Simulation summary

Compound	Space group	System	Functional	Remark	Result
an O vacancy near the interface of amorphous La2O3 on amorphous HfO2	-	2.2 Å into the amorphous HfO2 from interface 2, at a site bonded to 4 Hf, Fermi level at the VBM of amorphous La2O3, against O2 molecules	HSE	one site in one model; not checked against measurements	formation energy (q = +1) 3.02 eV; formation energy (q = 0) 6.25 eV; formation energy (q = -1) 10.33 eV; formation energy (q = -2) 14.40 eV
cyclo[C(CH$_{3}$)CH(Si)CHCHCH] adsorbate on the Sc/Si-terminated (010) surface of ScSi (axis setting c < a < b)	-	-	r²SCAN+rVV10//rev-vdW-DF2	the same calculation in rev-vdW-DF2 missed its lab check; some starts fell apart, so it may be short-lived	energy of formation from CH$_{4}$(g), SiH$_{4}$(g) and H$_{2}$(g) 6.00 eV
a Ge vacancy near the interface of SiO2 on relaxed Si0.25Ge0.75(001)	-	6.1 Å into the Si0.25Ge0.75 from interface 2, at a site bonded to 3 Ge + 1 Si, Fermi level at the VBM of Si0.25Ge0.75, against Ge	HSE	one site in one model; not checked against measurements	formation energy (q = 0) 3.56 eV; formation energy (q = -1) 3.74 eV; formation energy (q = -3) 5.16 eV; formation energy (q = -4) 6.26 eV
CH2CH2I adsorbed on Mo(110) precovered with 1.1 PhMe per nm²	-	1.75 nm² cell	rev-vdW-DF2	this method missed its lab check on clean surfaces; an adsorbed state may be short-lived	energy of formation from CH$_{4}$(g), HI(g) and H$_{2}$(g) 0.78 eV
atomic C adsorbed on Al-terminated D023-ZrAl3(110)	-	-	rev-vdW-DF2	this method missed its lab check	formation energy relative to CH$_{4}$(g) and H$_{2}$(g) 1.99 eV
CH$_{2}$CC adsorbate on the Si/Ti-terminated Ti$_{5}$Si$_{3}$(0001) facet	-	-	r²SCAN+rVV10//rev-vdW-DF2	the same calculation in rev-vdW-DF2 missed its lab check; run without spin, with rev-vdW-DF2's change with spin added; the program warned about an electronic state	formation energy relative to CH$_{4}$(g) and H$_{2}$(g) 2.87 eV
ZrSi$_{2}$	Cmcm	neutral vacancy on the zirconium sublattice (VZr)	optB86b-vdW on r²SCAN geometries	not checked against measurements	formation energy relative to bulk Zr 3.44 eV
SiH2I adsorbed on Si-terminated IrSi(011) (axes b < a < c) precovered with 4.4 PF3 per nm²	-	1.57 nm² cell	RPBE//rev-vdW-DF2	the same calculation in rev-vdW-DF2 missed its lab check on clean surfaces; an adsorbed state may be short-lived	energy of formation from SiH$_{4}$(g), HI(g) and H$_{2}$(g) 0.15 eV; change in adsorption energy relative to the clean surface (positive = weaker binding) 1.90 eV
O_i defect in amorphous In-Zn oxide, cation ratio In:Zn = 1:1	-	at a site where it rests at charge 0 as a peroxide ion, with O bonded to Zn at 1.99 Å, Zn at 2.16 Å, In at 2.21 Å, and O bonded to Zn at 2.12 Å, Zn at 2.19 Å, In at 2.30 Å, Fermi level at the conduction band minimum, against ½O2	HSE	a learned potential made the glass; not checked against measurements, and a related check on crystals missed; a single hole may be bound too weakly; one site in one model; includes a lasting rearrangement of the glass	defect formation energy, q = -1 0.60 eV
interstitial H near the interface of Al2O3 on cation-terminated In0.5Ga0.5As(001)	-	0.1 Å into the amorphous Al2O3 from interface 1, the upper cation-terminated (001) face of In0.5Ga0.5As against Al2O3, bonded to 1 O at charge +1, bonded to 1 O at charge -1, Fermi level at the VBM of In0.5Ga0.5As, against H2 molecules	r²SCAN	one site in one model; its depth differs with its charge; not checked against measurements	formation energy (q = +1) -0.41 eV
Ti(CH3)Cp adsorbed on Si/Ti-terminated C54-TiSi2(131) (axes a < b < c)	-	-	optB88-vdW//rev-vdW-DF2	the same calculation in rev-vdW-DF2 missed its lab check	E$_{f}$ [reference phases: Ti(s), CH$_{4}$(g), H$_{2}$(g)] 2.85 eV
interstitial H near the interface of HfO$_{2}$/SiO$_{2}$ on Si(001)	-	2.8 Å into the amorphous SiO2 from interface 3, the second interface of SiO2 with HfO2, bonded to 1 O at charge +1, bonded to 1 Si at charge -1, Fermi level at the VBM of Si, against H2 molecules	HSE	one site in one model; its depth differs with its charge; not checked against measurements	formation energy (q = -1) 1.56 eV
CF$_{3}$(ads) on Ir(100)	-	-	optB88-vdW//rev-vdW-DF2	the same calculation in rev-vdW-DF2 missed its lab check	energy of formation from HF(g), CH$_{4}$(g) and H$_{2}$(g) 1.82 eV
Ge monovacancy in the vicinity of the Si$_{0.75}$Ge$_{0.25}$(001)/SiO$_{2}$ interface with Si$_{0.75}$Ge$_{0.25}$ epitaxially strained to Si	-	6.1 Å into the Si0.75Ge0.25 from interface 2, at a site bonded to 1 Ge + 3 Si, Fermi level at the VBM of Si0.75Ge0.25, against Ge	HISS	one site in one model; a nearby site is lower; a lower state of another sort isn't counted; not converged with the cell's size; not checked against measurements	formation energy (q = -1) 5.13 eV; formation energy (q = -2) 6.19 eV
atomically adsorbed hydrogen on PF$_{3}$-covered RuAl(100) (Al-terminated, initial PF$_{3}$ coverage 1.9/nm²)	-	1.07 nm² cell	r²SCAN+rVV10//rev-vdW-DF2	the same calculation in rev-vdW-DF2 missed its lab check on clean surfaces	formation energy referenced to gas-phase H$_{2}$ -0.46 eV; change in adsorption energy relative to the clean surface (positive = weaker binding) -0.36 eV
HCO adsorbed on Ru(10-15) precovered with 2.4 Me-amd per nm²	-	1.69 nm² cell, Me-amd: N,N'-dimethylacetamidinate	r²SCAN+rVV10//rev-vdW-DF2	the same calculation in rev-vdW-DF2 missed its lab check on clean surfaces; an adsorbed state may be short-lived	energy of formation from CH$_{4}$(g), H$_{2}$O(g) and H$_{2}$(g) 0.81 eV